{"formula": "freestanding HfO2 membrane with (112) faces and 8 cation layers, derived from the tetragonal P42/nmc polymorph", "case": "clean (2×1) slab, indexed to a 3.6 Å × 3.6 Å × 5.2 Å cell", "xc": "r2SCAN+rVV10", "remark": "the same calculation in HSE06 missed its lab check; it may have no barrier to the lower form; only metastable; the k-mesh can miss a band edge", "average bulk-referenced IP of the two surfaces [eV]": 7.25}
{"formula": "a free-standing (110) film of 8 cation layers cut from tetragonal (P42/nmc) ZrO2", "case": "indexed on a 3.6 × 3.6 × 5.2 Å cell, with 2 × (O replaced by 2 F) on each face per 26 Å² cell", "xc": "HSE06 on r2SCAN+rVV10 geometries", "remark": "not checked against measurements; it may have no barrier to the lower form; only metastable; the k-mesh can miss a band edge", "IP (average of both sides) [eV]": 8.73, "EA (average of both surfaces) [eV]": 3.12, "calculated E_g (counting any surface states) [eV]": 5.60}
{"formula": "a free-standing (101) film of 12 cation layers cut from polar orthorhombic (Pca21) Hf0.5Zr0.5O2", "case": "polar axis c, Hf and Zr in alternate planes, with 1 × (F⁻ added on the positive face and O replaced by F on the negative face) per 37 Å² cell", "xc": "one-shot HSE06 on r2SCAN+rVV10 orbitals and geometries", "remark": "this method missed its lab check; the k-mesh can miss a band edge", "bulk-referenced ionization potential of the positively polarized surface [eV]": 7.76, "ionization energy from the bulk VBM at the negative polar surface [eV]": 8.05}